CuZn2GaS4 (I-42m), -0.75% uniaxial strain along [001] by DFT-PBEsol → mean lateral strain ε_lat 0.285 %
tetragonal iron gallium telluride (FeGa₂Te₄) (#111) by DFT-r2SCAN (remark: not the ground state) → electronic density of states near the Fermi level (within about 0.2 eV) 0.036 states/eV per atom, spin polarization near the Fermi level -30.90 %, maximum site-projected spin moment 3.246 Bohr magnetons
Au2CdGeO4 (P-3m1) by SevenNet-l3i5 (machine-learned potential) (remark: doubtful: it includes the strain energy of another functional's geometry) → ΔH_f -0.44 eV atom⁻¹
monoclinic ordered Sn₁.₅Ge₀.₅SiN₄ (#5), -0.8% uniaxial strain along [010] by HSE06@PBE → computed band gap 2.15 eV
orthorhombic MnFeCo₂Ni₄ intermetallic (#25) by PET-OMat-S (machine-learned potential) (remark: without LO-TO splitting) → highest-frequency Γ mode without LO–TO splitting 281 cm-1
fluorite-type CrO₂ (#225) by DFT-r2SCAN → net magnetization 0.67 μB per atom [lab value: CrO2 (rutile, P42/mnm): saturation moment per atom 0.69 μB]
monoclinic ordered Ga₀.₂₅Al₀.₇₅N (#8), +1% biaxial strain in the (001) plane by PBE+D3 → volume per atom 10.9 Å^3/atom
rhombohedral rubidium nickel gold silicide (Rb₄NiAu₆Si₂) (#166) by DFT-PBE → lattice parameter along the a axis 6.602 Å, c 26.94 Å